First-principles data

Q: What does ωB97X-D3(BJ) give for the gas-phase addition of H2S to RuO4 to form RuO3(OH)(SH)?
A: The atomic charge of Ru in the first reactant from Hirshfeld population analysis is 1.07 e, the R_H–S (reacting bond in reactant 2) is 1.34 angstrom and the Mayer bond order of the reacting H-S bond in the second reactant is 0.99.